First-principles data

V3GaC in Cmcm, at 6 GPa
functional: rSCAN
N(E) within ~0.2 eV of E_F: 0.555 states/eV per atom

NbRbCs2OF5 in #107, +2% biaxial strain in the (100) plane, other dimensions held
functional: TM
N(E) within ~0.2 eV of E_F: 0.552 states/eV per atom

WTl2Br6 in #225, -2% biaxial strain in the (111) plane
functional: DFT-r2SCAN
N(E) within ~0.2 eV of E_F: 1.083 states/eV per atom
energy relative to the unstrained structure: 3.193 meV atom⁻¹
mean biaxial stress (tension positive): -0.932 GPa

ZrSc2Cd in #123
functional: DFT-r2SCAN
N(E) within ~0.2 eV of E_F: 0.957 states/eV per atom

Ca2CuO2Cl2 in I4/mmm
functional: WC
N(E) within ~0.2 eV of E_F: 0.126 states/eV per atom

Sc4Sb3Se in #65, +0.5% biaxial strain in the (001) plane
functional: DFT-r2SCAN
N(E) within ~0.2 eV of E_F: 0.300 states/eV per atom
energy relative to the unstrained structure: 0.466 meV atom⁻¹
mean biaxial stress (tension positive): 0.694 GPa

NiCoSi2 in #26, -1% biaxial strain in the (001) plane
functional: DFT-r2SCAN
N(E) within ~0.2 eV of E_F: 0.311 states/eV per atom
energy relative to the unstrained structure: 2.310 meV atom⁻¹
mean biaxial stress (tension positive): -3.208 GPa

Al4AgCoRu3 in #42, +3.6% biaxial strain in the (001) plane
functional: DFT-HSE06
remark: doubtful: the average over energy may be far from the value at the Fermi level itself, and can even change the other way
N(E) within ~0.2 eV of E_F: 0.282 states/eV per atom

CoIrRu4Si2 in #115
functional: DFT-PBEsol
N(E) within ~0.2 eV of E_F: 1.020 states/eV per atom
spin polarization near E_F: -11.87 %
largest atomic spin magnetic moment: 0.669 Bohr magnetons
E_MAE (easy axis > 0): -0.001 meV atom⁻¹
magnetocrystalline anisotropy constant K (K > 0 for an easy axis): -0.007 MJ/m³
orbital moment of the most magnetic element: 0.063 Bohr magnetons

NbSiSe in #129, -0.8% biaxial strain in the (001) plane
functional: LDA (VWN)
N(E) within ~0.2 eV of E_F: 0.444 states/eV per atom

Co2CuAl4 in R-3m, on the lattice of Ir2CuAl4
functional: GAM
N(E) within ~0.2 eV of E_F: 0.460 states/eV per atom

Pt2Si3 in P63/mmc, +3% biaxial strain in the (10-10) plane, other dimensions held
functional: DFT-HSE06
N(E) within ~0.2 eV of E_F: 0.236 states/eV per atom